When ReSb7Te16F48 (space group P1) is calculated with r2SCAN+rVV10, the cell volume per atom is 18.4 A^3/atom.

We ran r2SCAN+rVV10 on triclinic Ag₁₃Zn₂ (space group #2) and found that its magnetic moment per atom is 0.00 Bohr magnetons per atom.

When the (110) ferroelectric orthorhombic zirconium dioxide surface is calculated with r2SCAN meta-GGA, the surface energy is 1.63 J/m^2. When ZrO2 (amorphous) is measured, the mean surface energy is 0.7 J/m² (surface enthalpy, derived from experimental data).

When the (310) surface of ZrPdSn (space group F-43m) is calculated with r2SCAN meta-GGA, the surface energy is 1.85 J/m^2.